With DFT (r2SCAN), we obtain for LaTiO3 (Imma) an elastic Debye temperature θ_D of 434.2 K.
With DFT (r2SCAN), we obtain for monoclinic ZnSn2Pb3S6 (C2/m) an elastic Debye temperature θ_D of 189.6 K.
With DFT (LDA), we obtain for tetragonal ZrPb2O2Se2 (I4/mmm) an elastic Debye temperature θ_D of 301.0 K.
With DFT (r2SCAN), we obtain for monoclinic Zn2Ca3As4 (C2/m) an elastic Debye temperature θ_D of 325.6 K.